Simulation summary

[hybrid DFT (HSE06)] monoclinic hafnium dioxide (space group P2_1/c, #14), magnesium-lithium pair (Mg_Hf–Li_i), charge 0, spin 1/2, about C1 symmetry, nucleus: O with 3 Hf at 2.03 to 2.15 Å, 2.83 Å from the atom with the most spin (remark: this charge is never the stable one): smallest-magnitude principal value of the ¹⁷O hyperfine tensor = 0.29 MHz, ¹⁷O principal hyperfine coupling constant (middle by magnitude) = 0.63 MHz, principal component of A(¹⁷O) with the largest absolute value = -18.9 MHz, core-polarization contribution to the ¹⁷O isotropic hyperfine coupling constant = 5.34 MHz